Simulation summary

crystal & theory & remark & εs \\
\hline
amorphous HfAlON (34.4 at.% Hf, 2.6 at.% Al, 43.5 at.% O and 19.5 at.% N) & DFT-r2SCAN & a learned potential made the glass & 23.0 \\
amorphous S-As (21 at.% As, balance S) & DFT-r2SCAN & a learned potential made the glass & 5.96 \\
amorphous SiAlON (33.2 at.% Si, 6.3 at.% Al, 29.6 at.% O and 30.8 at.% N) & DFT-r2SCAN & a learned potential made the glass & 6.77 \\
amorphous Ti65Al35 oxide & DFT-r2SCAN & a learned potential made the glass & 19.9 \\
amorphous titanium yttrium zirconium oxide (Ti₀.₃₉Y₀.₃₅Zr₀.₂₆O₁.₈₂₅) & DFT-r2SCAN & a learned potential made the glass & 23.5 \\
amorphous Ta45Sc31Zr24 oxide & DFT-r2SCAN & a learned potential made the glass & 19.7 \\
amorphous Ge27As23Se31S19 & DFT-r2SCAN & a learned potential made the glass & 10.5 \\
amorphous tantalum yttrium oxide (Ta₀.₅₈Y₀.₄₂O₂.₀₈) & DFT-r2SCAN & a learned potential made the glass & 18.5 \\
amorphous Se-Te-Ge (38 at.% Te and 7 at.% Ge, balance Se) & DFT-r2SCAN & a learned potential made the glass & 18.9 \\
amorphous silicon germanium aluminum oxide (Si₀.₇₁Ge₀.₂₁Al₀.₀₈O₁.₉₆) & DFT-r2SCAN & a learned potential made the glass & 4.18 \\
amorphous Ge-Se-Te (31 at.% Se and 27 at.% Te, balance Ge) & DFT-r2SCAN & a learned potential made the glass & 19.6 \\
amorphous La-doped Al₂O₃ (15 cation % La) & DFT-r2SCAN & a learned potential made the glass & 11.0 \\
amorphous Al54La46 oxynitride with 14% N & DFT-r2SCAN & a learned potential made the glass & 17.8 \\
amorphous indium silicon magnesium zinc oxide (In₀.₄₂Si₀.₃Mg₀.₁₄Zn₀.₁₄O₁.₅₁) & DFT-r2SCAN & a learned potential made the glass & 10.7 \\
amorphous In67Zn15Sn9W9 oxide & DFT-r2SCAN & a learned potential made the glass & 15.9 \\
amorphous Te-Ge-Se-S (27 at.% Ge, 26 at.% Se and 10 at.% S, balance Te) & DFT-r2SCAN & a learned potential made the glass & 16.2 \\